Computed values

Crystal  Symmetry  Case  Functional  Surface energy [J m⁻²]
intermetallic Au13Cu2  #2  (1 1 0) surface plane, 7.9 Å thick film  MACE-MPA-0 (machine-learned potential)  0.89